Simulation summary

hexagonal La3CuSnSe7 in P6_3, no. 173, Sn-site vacancy | r2SCAN+rVV10 with HSE06 band edges (remark: further charges may be stable) | (0/2-) level relative to the valence band maximum: 1.10 eV | (0/2-) level's depth below the conduction band minimum: 1.08 eV | (2-/4-) level relative to the valence band maximum: 1.33 eV | (2-/4-) level's depth below the conduction band minimum: 0.85 eV
orthorhombic Hg2GeO4 in Fddd, no. 70, Hg antisite on the Ge site | HSE06 | (-/2-) level relative to the valence band maximum: 1.64 eV | (-/2-) level's depth below the conduction band minimum: 0.64 eV
4H-SiC, Ge–Ti complex (Ge_Si–Ti_Si) | HSE06 | (0/-) level relative to the valence band maximum: 3.04 eV | (0/-) level's depth below the conduction band minimum: 0.10 eV
diamond cubic Si, B–vacancy complex (B_Si–V_Si) | HSE06 | (+/0) level relative to the valence band maximum: 0.24 eV | (+/0) level's depth below the conduction band minimum: 0.91 eV | (0/-) level relative to the valence band maximum: 0.75 eV | (0/-) level's depth below the conduction band minimum: 0.40 eV
orthorhombic ScTaO4 in Pnc2, no. 30, vanadium-for-Sc substitution | r2SCAN with HSE06 band edges (remark: further charges may be stable) | (2+/+) level relative to the valence band maximum: 2.23 eV | (2+/+) level's depth below the conduction band minimum: 3.01 eV | (+/0) level relative to the valence band maximum: 2.88 eV | (+/0) level's depth below the conduction band minimum: 2.36 eV | (0/-) level relative to the valence band maximum: 4.21 eV | (0/-) level's depth below the conduction band minimum: 1.03 eV
monoclinic Y(CN2)F in P2_1/m, no. 11, N antisite on the F site | HSE06 | (2+/+) level relative to the valence band maximum: 0.07 eV | (2+/+) level's depth below the conduction band minimum: 4.49 eV | (+/0) level relative to the valence band maximum: 1.43 eV | (+/0) level's depth below the conduction band minimum: 3.13 eV | (0/-) level relative to the valence band maximum: 2.60 eV | (0/-) level's depth below the conduction band minimum: 1.96 eV
CaCuAs in P63/mmc, Cu vacancy | r2SCAN with HSE06 band edges (remark: Its formation energy is below zero at every Fermi level, so either the crystal takes up this defect in bulk, or a competing phase that would limit it isn't listed) | (0/-) level relative to the valence band maximum: 0.01 eV | (0/-) level's depth below the conduction band minimum: 0.51 eV
hexagonal La2O3 in P-3m1, no. 164, H interstitial | r2SCAN with HSE06 band edges (remark: further charges may be stable) | (+/-) level relative to the valence band maximum: 3.21 eV | (+/-) level's depth below the conduction band minimum: 2.08 eV